Calculated properties

## MoP [I41md], (110) surface, 6.8 Å film
BEEF-vdW results
work function Φ: 4.57 eV

## Ni3In2 [P63/mmc], (10-10) surface, 9.0 Å film
DFT (PBEsol) results
work function Φ: 4.33 eV

## Nb<sub>2</sub>TaW<sub>3</sub>(101) [#123], d<sub>slab</sub> = 12.2 Å
vdW-DF-cx results
work function Φ: 3.98 eV

## AgBa<sub>2</sub>Si, (11-20) surface slab, around 9 Å in thickness, indices relative to the ordered structure's axes
HSE06 hybrid DFT results
work function Φ: 2.44 eV

## MgTaNi2 [P4/mmm], (110) surface, 6.5 Å film
DFT (PBEsol) results
work function Φ: 4.22 eV

## P<sub>4</sub>V, (001) surface slab, approximately 8 Å thick, with As on the outermost P sites
BLYP results
remark: doubtful: this method may have relaxed the cell to another structure than the given one
work function Φ: 4.69 eV

## AgCl<sub>6</sub>Cs<sub>2</sub>Ir(110) [#225], d<sub>slab</sub> = 10.7 Å
optB88-vdW results
work function Φ: 5.45 eV

## Ag<sub>5</sub>Al<sub>3</sub>, (100) surface slab, approximately 9 Å in thickness, {103}-oriented with respect to the parent tetragonal axes
DFT-LDA results
work function Φ: 4.44 eV

## W2Mo3 [I4/mmm], (110) surface, 6.7 Å film
r2SCAN meta-GGA results
work function Φ: 4.80 eV

## Nb<sub>2</sub>Rh(101) [#140], d<sub>slab</sub> = 6.0 Å
DFT (PBEsol) results
work function Φ: 4.37 eV

## AlMo<sub>2</sub>Ti<sub>3</sub>(101) [#123], d<sub>slab</sub> = 12.1 Å
optB88-vdW results
work function Φ: 3.17 eV

## AlN<sub>3</sub>Sc<sub>2</sub>(100) [#11], d<sub>slab</sub> = 10.6 Å
DFT (PBEsol) results
work function Φ: 3.57 eV

## IrPt(001) [#141], d<sub>slab</sub> = 11.6 Å
DFT-LDA results
work function Φ: 5.70 eV

## CaNiSrZn(11-20) [#160], d<sub>slab</sub> = 8.3 Å
AM05 results
work function Φ: 1.79 eV

## Ni<sub>5</sub>Pt<sub>3</sub>(11-20) [#160], d<sub>slab</sub> = 4.0 Å
DFT (PBEsol) results
work function Φ: 4.96 eV

## D023 ZrAl3 [I4/mmm], (100) surface, 10.0 Å film
DFT (PBEsol) results
work function Φ: 4.34 eV
expt.: ZrAl3 (phase not stated): work function 3.31 eV (1400 K, approximate)

## CrKSeTe(11-20) [#160], d<sub>slab</sub> = 5.9 Å
r2SCAN+rVV10 results
work function Φ: 3.80 eV

## Cr<sub>4</sub>V<sub>3</sub>(11-20) [#160], d<sub>slab</sub> = 4.0 Å
HSE06 hybrid DFT results
work function Φ: 4.64 eV

## MgScPd4Sn2 [R-3m], (11-20) surface, 11.4 Å film
v2-sregTM results
work function Φ: 4.19 eV

## GeIn<sub>2</sub>STe<sub>2</sub>(110) [#107], d<sub>slab</sub> = 11.8 Å
HSE06 hybrid DFT results
remark: doubtful: this k-mesh is coarse for a metal
work function Φ: 4.26 eV

## InLa<sub>2</sub>(010) [#62], d<sub>slab</sub> = 5.5 Å
DFT (PBEsol) results
work function Φ: 2.98 eV

## Cu<sub>2</sub>InRh(100) [#119], d<sub>slab</sub> = 5.8 Å
DFT (PBEsol) results
work function Φ: 4.56 eV

## CrNbTe<sub>5</sub>(100) [#11], d<sub>slab</sub> = 8.8 Å
MS-B86bl results
work function Φ: 4.82 eV

## SrPd2InSn, (100) film, about 9 Å thick (on the ordered crystal's own axes)
r2SCAN meta-GGA results
work function Φ: 3.81 eV

## LaPdAuGe2, (100) film, about 9 Å thick (on the ordered crystal's own axes)
HSE06 hybrid DFT results
work function Φ: 4.10 eV

## Ni<sub>2</sub>Pt, (010) surface slab, approximately 11 Å thick, with Pd on the outermost Ni sites
r2SCAN meta-GGA results
work function Φ: 5.28 eV

## Co<sub>2</sub>PdPt(100) [#129], d<sub>slab</sub> = 8.0 Å
GAM results
work function Φ: 4.80 eV

## CrB-type ScSi [Cmcm], (100) surface, 7.9 Å film
HSE06 hybrid DFT results
work function Φ: 4.06 eV

## IrRh<sub>4</sub>(10-11) [#166], d<sub>slab</sub> = 9.3 Å
r2SCAN meta-GGA results
work function Φ: 4.90 eV

## Al<sub>5</sub>Co<sub>2</sub>(11-20) [#166], d<sub>slab</sub> = 6.9 Å
BEEF-vdW results
work function Φ: 4.37 eV

## Ti4CuSi4 [C2/m], (010) surface, 7.2 Å film
DFT (PBEsol) results
work function Φ: 4.23 eV

## La4YCu5 [P4/mmm], (110) surface, 10.0 Å film
HSEsol results
work function Φ: 2.90 eV